First-principles data

When H atom transfer from adsorbed SiHBr2 to the Si-terminated C54-TiSi2(111) surface, leaving SiBr2* is calculated with optB88-vdW//rev-vdW-DF2 (remark: not checked against measurements), the reaction energy (each species adsorbed separately) is -0.07 eV.
We ran optB88-vdW//r²SCAN+rVV10 on the reaction C2H5S* + H2 → EtSH + H* at a full inhibitor layer of ethanethiol (bound by EtSH → C2H5S* + ½ H2; 5.9 per nm²) on clean Mo(110) (A = 1.54 nm² per cell) (remark: r2SCAN+rVV10 missed its lab check on layers' densities and losses) and found that its reaction energy (from the separated reactants to the adsorbed products) is 0.83 eV, its reaction energy (from the separated reactants to the separated products) is 1.61 eV and its desorption energy of the gaseous product is 0.79 eV.
We ran rev-vdW-DF2//r²SCAN+rVV10 on the reaction BuSH → SBu* + H* (by S-H scission; BuSH = butanethiol) on Cu2O(100) with 5.6 bridging OH per nm² (a model of copper's native oxide) (1.43 nm² cell) (remark: not checked against measurements) and found that its reaction energy (from the separated reactants to the adsorbed products, with the surface annealed) is -1.54 eV.
When the elementary step NH3* + O* → NH2* + OH* on Ru(10-11) is calculated with rev-vdW-DF2 (remark: not checked against measurements), the reaction energy (each species adsorbed separately) is 0.13 eV.
We ran rev-vdW-DF2 on the reaction H2O* + O* → 2 OH* on Co/Si-terminated CoSi2(110) (remark: not checked against measurements) and found that its reaction energy (each species adsorbed separately) is -0.22 eV.
When the reaction Ni(CH2CHCH2)2* + H* → Ni(CH2CHCH2)* + CH3CHCH2* on Ni(111) is calculated with r²SCAN+rVV10//rev-vdW-DF2 (remark: this method puts whole depositions too far uphill), the reaction energy (each species adsorbed separately) is 0.20 eV.
We ran optB88-vdW//r²SCAN+rVV10 on the reaction N-H* + HfCp(NMe2)3 → N-Hf(C5H5)(NMe2)2* + HNMe2 (HfCp(NMe2)3 = (cyclopentadienyl)tris(dimethylamido)hafnium) at a full inhibitor layer of methanesulfonic acid (bound by MeSO3H + NH2* → CH3SO3* + NH3; 3.4 per nm²), less one molecule per cell, on amorphous Si3N4 with 4.3 NH2 and 4.3 NH per nm² (1.16 nm² cell) (remark: not checked against measurements; a spectator ligand has slipped on or left its metal; its edge-sharing tetrahedra may be unusually reactive; one patch of a glass that a learned potential made; the slab has a lower form) and found that its reaction energy (from the separated reactants to the adsorbed products) is 0.70 eV.
We ran RPBE//rev-vdW-DF2 on splitting of CF3C(O)2CHC(CF3)O* into co-products CHC(CF3)O* and CF3C(O)O* on the (211) face of iridium (remark: not checked against measurements) and found that its reaction energy (each species adsorbed separately) is -1.98 eV.
When the reaction SiF2N(CH3)2* → N(CH3)2* + SiF2* on Si-terminated MnP-type RhSi(011) (axes b < a < c) is calculated with RPBE//rev-vdW-DF2 (remark: not checked against measurements), the reaction energy (each species adsorbed separately) is 0.19 eV.
When the reaction HfCl4 → HfCl3* + Cl* at a full inhibitor layer of aniline (bound by aniline → C6H6N* + ½ H2; 3.9 per nm²) on clean Cu(100) (A = 1.01 nm² per cell) is calculated with rev-vdW-DF2//r²SCAN+rVV10 (remark: not checked against measurements; the inhibitors move aside, over an unknown barrier), the reaction energy (from the separated reactants to the adsorbed products) is -0.38 eV.
When the reaction OH* + HexSH → C6H13S* + H2O (HexSH = hexanethiol) on methylated amorphous SiO2 with 2.8 × 10¹⁴ Si-CH3/cm² and 1.4 × 10¹⁴ OH/cm² (SiOCH model) (A = 1.45 nm² per cell) is calculated with ωB97M-V//r²SCAN+rVV10 (remark: not checked against measurements; one patch of a glass that a learned potential made; the slab may have a lower form), the reaction energy (from the separated reactants to the adsorbed products) is -0.09 eV, the reaction energy (from the separated reactants to the separated products) is 0.24 eV and the desorption energy of the gaseous product is 0.34 eV.
We ran RPBE//rev-vdW-DF2 on Al(CH3)2F(ads) → Al(CH3)2(ads) + F(ads) on the Rh(111) surface (remark: this method puts whole depositions too far uphill) and found that its reaction energy (each species adsorbed separately) is 1.26 eV.
When the reaction CH2CHC* → CHCHC* + H* on Al/Sc-terminated Al3Sc(111) is calculated with optB88-vdW//rev-vdW-DF2 (remark: not checked against measurements), the reaction energy (each species adsorbed separately) is -0.22 eV.
We ran r²SCAN+rVV10 on the reaction HfI4 → HfI3* + I* at a full inhibitor layer of butanethiol (bound by BuSH → C4H9* + S* + ½ H2; 2.7 per nm²) on clean W(110) (A = 1.48 nm² per cell) (remark: not checked against measurements; the inhibitors move aside, over an unknown barrier) and found that its reaction energy (from the separated reactants to the adsorbed products) is -1.46 eV.
When Si2Cl6(ads) → SiCl2SiCl3(ads) + Cl(ads) on MoSi2(112) (tetragonal, Si termination, O precoverage 9.7 nm⁻²) (in-plane cell area 1.24 nm²) is calculated with r²SCAN+rVV10//rev-vdW-DF2 (remark: not checked against measurements; the surface itself rearranges; the layer rearranges into a lower form than its reference; the layer has a lower arrangement that the search missed; the search may have missed a lower arrangement of the layer; may include a further rebuilding of the surface), the reaction energy (each species adsorbed separately) is -1.19 eV.
When the etch step (*Si)SiCl3 → *SiCl + SiCl2(g) (SiCl2 leaving; once the site has reacted with 2 Cl2) on dimer-reconstructed Si(100)-(2×1) surface with each dimer atom capped by one Cl (surface area of 1.18 nm² per cell) is calculated with ωB97M-V//r²SCAN+rVV10 (remark: r2SCAN+rVV10 missed its lab check on desorption; includes the strain of a crowded layer), the reaction energy (to the separated products) is 0.73 eV and the desorption energy of the gaseous product is 0.16 eV.